Simulation summary

According to r²SCAN, SnNb2O6 (C2/c) has an electron density-of-states effective mass of 5.4 mₑ, an effective density of states in the conduction band at 300 K of 3.2e+20 cm⁻³, an energy offset of the second conduction band from the first of 0.09 eV, an effective hole mass of 1.1 mₑ, a hole DOS effective mass of 1.8 mₑ and an effective density of states for holes at T = 300 K of 5.9e+19 cm⁻³.
At the r²SCAN level, Li3Tb2YS6 (C2/m) shows an electron density-of-states effective mass of 1.2 mₑ, an effective density of states in the conduction band at 300 K of 3.3e+19 cm⁻³, an energy offset of the second conduction band from the first of 0.62 eV, an effective hole mass of 0.96 mₑ, a hole DOS effective mass of 2.7 mₑ and an effective density of states for holes at T = 300 K of 1.1e+20 cm⁻³.
According to r2SCAN+rVV10, C19H38O7 (P1) has an electron density-of-states effective mass of 2.1 mₑ, an effective density of states in the conduction band at 300 K of 7.7e+19 cm⁻³, an energy offset of the second conduction band from the first of 0.76 eV, an effective hole mass of 8.8 mₑ, a hole DOS effective mass of 6.6 mₑ and an effective density of states for holes at T = 300 K of 4.2e+20 cm⁻³.
According to r²SCAN, hexagonal gadolinium trichloride has an electron density-of-states effective mass of 29 mₑ, an effective density of states in the conduction band at 300 K of 3.8e+21 cm⁻³, an energy offset of the next same-spin conduction band of 0.00 eV, an energy distance to the bottom of the conduction band of opposite spin of 1.06 eV, an effective hole mass of 2.7 mₑ and a hole DOS effective mass of 5.3 mₑ.
According to r²SCAN, magnesium molybdate (MgMoO4) (I4_1/amd) has an electron density-of-states effective mass of 1.7 mₑ, an effective density of states in the conduction band at 300 K of 5.6e+19 cm⁻³, an energy offset of the second conduction band from the first of 0.26 eV, an effective hole mass of 4.0 mₑ, a hole DOS effective mass of 7.1 mₑ and an effective density of states for holes at T = 300 K of 4.7e+20 cm⁻³.
According to r²SCAN, copper(II) titanate (CuTiO3) (P-1) has an electron density-of-states effective mass of 4.6 mₑ, an effective density of states in the conduction band at 300 K of 2.5e+20 cm⁻³, an energy offset of the next same-spin conduction band of 0.11 eV, an effective hole mass of 2.5 mₑ, a hole DOS effective mass of 4.0 mₑ and an effective density of states for holes at T = 300 K of 2e+20 cm⁻³.
According to r2SCAN+rVV10, Tl2MnGeTe4 (I-42m) has an electron density-of-states effective mass of 0.54 mₑ, an effective density of states in the conduction band at 300 K of 1e+19 cm⁻³, an energy offset of the next same-spin conduction band of 0.61 eV, an effective hole mass of 0.55 mₑ, a hole DOS effective mass of 0.77 mₑ and an effective density of states for holes at T = 300 K of 1.7e+19 cm⁻³.
According to r2SCAN+U, Ni2P3O10 (P21/m) has an electron density-of-states effective mass of 11 mₑ, an effective density of states in the conduction band at 300 K of 9.3e+20 cm⁻³, an energy offset of the next same-spin conduction band of 0.00 eV, an effective hole mass of 8.4 mₑ, a hole DOS effective mass of 10 mₑ and an effective density of states for holes at T = 300 K of 7.9e+20 cm⁻³.
According to r2SCAN+U, Rb3MoF8 (Cmc2_1) has an electron density-of-states effective mass of 22 mₑ, an effective density of states in the conduction band at 300 K of 2.6e+21 cm⁻³, an energy offset of the next same-spin conduction band of 0.00 eV, an energy distance to the bottom of the conduction band of opposite spin of 0.64 eV, an effective hole mass of 46 mₑ and a hole DOS effective mass of 11 mₑ.
According to r²SCAN, Cu4Zr7S16 (R3m) has an electron density-of-states effective mass of 0.37 mₑ, an effective density of states in the conduction band at 300 K of 5.7e+18 cm⁻³, an energy offset of the second conduction band from the first of 0.25 eV, an effective hole mass of 1.0 mₑ, a hole DOS effective mass of 2.8 mₑ and an effective density of states for holes at T = 300 K of 1.1e+20 cm⁻³.
At the r2SCAN+rVV10 level, KAu3S2 (P-3m1) shows an electron density-of-states effective mass of 0.71 mₑ, an effective density of states in the conduction band at 300 K of 1.5e+19 cm⁻³, an energy offset of the second conduction band from the first of 1.05 eV, an effective hole mass of 0.46 mₑ, a hole DOS effective mass of 0.93 mₑ and an effective density of states for holes at T = 300 K of 2.2e+19 cm⁻³.
According to r2SCAN+rVV10, NaPuSn2Cl8 (P-1) has an electron density-of-states effective mass of 11 mₑ, an effective density of states in the conduction band at 300 K of 8.7e+20 cm⁻³, an energy offset of the next same-spin conduction band of 0.03 eV, an energy distance to the bottom of the conduction band of opposite spin of 1.54 eV, a hole DOS effective mass of 21 mₑ and an effective density of states for holes at T = 300 K of 2.3e+21 cm⁻³.